* InGaAlBSb4 in I-4: DFT-r2SCAN calculated lowest direct band-gap energy E_dir 0.718 eV
* CaAl2Ge2O8 in P-3, on the lattice of SrAl2Ge2O8: DFT-r2SCAN calculated lowest direct band-gap energy E_dir 4.380 eV
* rhombohedral ordered Ge0.4Si0.6 in #166: DFT-HSE06 calculated lowest direct band-gap energy E_dir 1.694 eV
* orthorhombic ordered Sn0.25Ge0.125Si0.625 in #35: DFT (LDA) (remark: doubtful: the gap is so narrow that the bands may be crossed or inverted) calculated lowest direct band-gap energy E_dir 0.164 eV